Compound & Symmetry & System & Theory & Formation energy per atom [eV atom⁻¹] \\
\hline
BW$_{54}$ & P4/mmm & spin-restricted & r2SCAN & 0.0 \\